First-principles data

transition-state theory on optB88-vdW//r2SCAN+rVV10 predicts that MoOCl4 adsorbed on a full inhibitor layer of butanethiol (bound by BuSH → C4H9S* + ½ H2; 5.9 per nm²) on clean (110) facet of Mo (1.54 nm² cell) (remark: not checked against measurements; each molecule is taken to wait as the bound ion; it binds more strongly between the inhibitors; the adsorbed precursor is ionized, so this holds only at about one per cell; with estimated vibrations) has an Arrhenius activation energy of molecular desorption at 400 °C of 1.68 eV, a log10 of the rate constant for non-dissociative desorption in s⁻¹ at 250 °C of 0.3, a log10 of the rate constant for non-dissociative desorption in s⁻¹ at 400 °C of 4.0 and a log10 of the rate constant for non-dissociative desorption in s⁻¹ at 550 °C of 6.3.

B2GP-PLYP-D3(BJ)//ωB97X-D3(BJ) predicts that the gas-phase dissociative ionization e⁻ + GaS → Ga⁺ + S + 2 e⁻ (remark: not checked against measurements) has a thermodynamic threshold energy at 0 K of 9.51 eV.

r2SCAN ΔSCF predicts that a Ga atom (with a share of the trapped electrons; neighbours O at 1.96, 1.97 and 1.97 Å; nearest metal Zn at 2.66 Å; 1.22 Å from the defect) at an O vacancy (charge 0; the missing O was bonded to 2 Ga and 2 Zn; nearest metals Ga at 1.2 Å, Zn at 1.8 Å, Zn at 1.9 Å, Ga at 2.6 Å and Ga at 2.9 Å) in low-density a-InGaZnO4 model with ρ = 5.53 g·cm⁻³ (remark: not checked against measurements; a learned potential made the glass) has a Ga 2p BE shift vs. mean Ga BE of the defect-free film of 0.27 eV.

rev-vdW-DF2 predicts that CNH2 adsorbed on N/Ti-terminated TiN(100) has a shortest C–N bond length between adsorbate and surface of 1.35 angstrom, a shortest C–Ti bond length between adsorbate and surface of 2.10 angstrom, a shortest N–Ti bond length between adsorbate and surface of 2.27 angstrom, a C–N bond length in the adsorbate of 1.44 angstrom and a longest intra-adsorbate N-H bond length of 1.03 angstrom.

HSE06 gives the gallium vacancy next to a nitrogen-on-arsenic substitution in AsGa (charge -2, spin 1/2, about C1 symmetry, nucleus: Ga with 4 As at 2.47 to 2.50 Å, 5.77 Å from the atom with the most spin) (remark: the isotropic part lacks core polarization) a ⁶⁹Ga A-tensor eigenvalue of least magnitude of 29.9 MHz, an intermediate-magnitude principal value of the ⁶⁹Ga hyperfine tensor of 32.4 MHz and a principal value of A(⁶⁹Ga) with the greatest magnitude of 64.9 MHz.

r2SCAN+rVV10//PBE0-D3(BJ) gives the gas-phase reaction Al(CH3)I2 → Al(CH3)I + I (remark: not checked against measurements) a molar enthalpy of reaction at 298 K of 331.1 kJ mol⁻¹.

r2SCAN gives an H atom (neighbours Zn at 1.72 Å (which has 3 O), Zn at 1.98 Å (4 O), In at 2.06 Å (4 O); nearest O at 2.67 and 2.74 Å) at an O vacancy holding one H (charge -1; as H on metal; the missing O was bonded to 1 In and 2 Zn; nearest metals Zn at 1.8 Å, Zn at 2.0 Å, In at 2.2 Å, In at 3.2 Å and Zn at 3.3 Å) in non-crystalline In-Zn oxide of metal composition In:Zn = 1:2 (remark: such values missed their lab check, which had only other elements; a learned potential made the glass; it may ionize in a larger cell; metals trap two of the electrons, and in HSE06 such forms are almost never as stable as charge +1; the sign means little, as η is near 1) a ²H quadrupole coupling C_Q (eQV_zz/h) of -0.037 MHz and an asymmetry ηQ of the quadrupole coupling tensor of 1.

HSE06 on r2SCAN geometries predicts that a Zn atom (neighbours O at 1.90, 1.94 and 1.99 Å; nearest metal Zn at 2.91 Å; 1.95 Å from the defect) at an O vacancy holding one H (charge 0; as H on metal; the missing O was bonded to 2 In, 1 Ga and 1 Zn; nearest metals In at 1.7 Å, Zn at 1.9 Å, Ga at 2.5 Å, In at 2.7 Å and Zn at 3.9 Å) in In-Ga-Zn oxide (amorphous, 1:2:1 metal atomic ratio) (remark: not checked against measurements; a learned potential made the glass; the isotropic part lacks core polarization; this form is never the stable one in HSE06) has a contact hyperfine coupling to the Zn-67 nucleus of 174 MHz, a ⁶⁷Zn hyperfine principal value (smallest in magnitude) of 165 MHz, a ⁶⁷Zn hyperfine coupling Ayy (intermediate-magnitude principal value) of 167 MHz and a largest-magnitude principal value of the ⁶⁷Zn hyperfine tensor of 191 MHz.